AuAg2Ga [P-6m2] / PBEsol (remark: without LO-TO splitting) / highest-frequency Γ mode without LO–TO splitting: 192 1/cm
Ba3ZnCd2 [P-3m1] / LDA / electronic density of states near the Fermi level (within about 0.4 eV): 0.793 states/eV per atom / polycrystalline shear modulus in the Voigt-Reuss-Hill approximation: 16.35 GPa / aggregate Young's modulus Y (VRH): 41.13 GPa / highest Γ-point phonon frequency of the simulation cell: 100.6 1/cm / E_mix (ref. BaCd and BaZn, both Pm-3m): 5.734 meV per atom / ν_VRH: 0.258